DFT results

Task: estimate the r2SCAN, against HSE06's band edges result for the point defect Na_Zn in Zn4V2O9 [P2_1].
Answer: acceptor level position above Ev 0.85 eV and min(ET − EV, EC − ET) for the deepest defect level 0.85 eV

Task: estimate the r2SCAN, against HSE06's band edges result for the point defect Ti_Sn in MgBeSn2P4 [I-4].
Answer: acceptor level position above Ev 1.35 eV, min(ET − EV, EC − ET) for the deepest defect level 0.53 eV, defect luminescence band maximum 1.23 eV and classical carrier capture barrier ΔEb 3.17 eV

Task: estimate the r2SCAN, against HSE06's band edges result for the point defect Tl_Ca in CaZnOS [P6_3mc].
Answer: acceptor level position above Ev 1.89 eV, min(ET − EV, EC − ET) for the deepest defect level 1.89 eV, defect luminescence band maximum 1.38 eV and classical carrier capture barrier ΔEb 0.62 eV

Q: What does r2SCAN, against HSE06's band edges give for the point defect Be_Al in Al2GeTe [I-42d]?
A: The acceptor level position above Ev is 0.07 eV and the min(ET − EV, EC − ET) for the deepest defect level is 0.07 eV.

Task: estimate the r2SCAN+rVV10, against HSE06's band edges result for the point defect Fe_Al in InAl3Sb4 [P-43m].
Answer: acceptor level position above Ev 0.53 eV and min(ET − EV, EC − ET) for the deepest defect level 0.53 eV

Task: estimate the r2SCAN, against HSE06's band edges result for Ag on Sr's site in SrSiO3 [Pm-3m].
Answer: acceptor level position above Ev 1.51 eV and min(ET − EV, EC − ET) for the deepest defect level 1.51 eV

Task: estimate the a hydrogen-like model (on r2SCAN+rVV10's band mass) result for Li on Zn's site in Zn3TeSe2 [Cc] (remark: a hydrogen-like estimate).
Answer: acceptor level position above Ev 0.06 eV and min(ET − EV, EC − ET) for the deepest defect level 0.06 eV

Task: estimate the r2SCAN, against HSE06's band edges result for the point defect As_Te in zinc-blende BeTe.
Answer: acceptor level position above Ev 0.17 eV and min(ET − EV, EC − ET) for the deepest defect level 0.17 eV